DFT results

We ran EAM (force field) on Ni3Cu5 in Cm, monoclinic (+1.5% biaxial strain in the (001) plane) and found that its mean atomic volume is 12 Å³/atom.

When SrMgCl4 in P4/mmm, tetragonal is calculated with HSE06@PBE, the theoretical direct band gap is 4.517 eV.